Simulation summary

tin copper oxide SnCuO2 in P4mm, no. 99 / PBE+D3(BJ) / length of lattice vector a 3.830 Å / unit-cell edge length c 4.241 Å / mass per unit volume 5.718 g cm⁻³ / average nearest-neighbor distance ⟨d_NN⟩ 2.025 Å / average interlayer distance d 4.241 Å
fcc Y in Fm-3m, no. 225 / r²SCAN / length of lattice vector a 5.097 Å / mass per unit volume 4.458 g cm⁻³ / average nearest-neighbor distance ⟨d_NN⟩ 3.604 Å / mean interatomic distance between yttrium and its 12 nearest neighbouring atoms 3.604 Å; vs measured: Y (hcp, P63/mmc): density 4.47 g/cm³ (293 K)